Calculated properties

| Crystal | Case | Functional | Remark | Result |
|---|---|---|---|---|
| Y on Ti's site in amorphous Ti47N33O20 | mean over sites | RPBE on r2SCAN geometries | not checked against measurements; a learned potential made the glass; sites were chosen for an easy hop of the host's atom | binding energy to a neighbouring Ti vacancy (positive if they attract) 0.31 eV; barrier to hop into a neighbouring Ti vacancy 0.44 eV; activation energy of the vacancy hop relative to Ti's own (barrier difference less binding) -0.82 eV |
| K on Ti's site in amorphous Ti42Si8N50 | mean over sites | PBEsol on r2SCAN geometries | not checked against measurements; a learned potential made the glass; some hops differ from the host atom's; only 1 site gave a value; sites were chosen for an easy hop of the host's atom | binding energy to a neighbouring Ti vacancy (positive if they attract) 0.55 eV |
| Ga_Ti substitutional defect in amorphous TiB2 | sample mean, one value per site | DFT-r2SCAN | not checked against measurements; a learned potential made the glass; some hops differ from the host atom's; sites were chosen for an easy hop of the host's atom | binding energy to a neighbouring Ti vacancy (positive if they attract) 0.26 eV |
| Ag_Ti substitutional defect in amorphous TiN | sample mean, one value per site | PBEsol on r2SCAN geometries | not checked against measurements; a learned potential made the glass; only 2 sites gave a value; sites were chosen for an easy hop of the host's atom | binding energy to a neighbouring Ti vacancy (positive if they attract) -0.37 eV |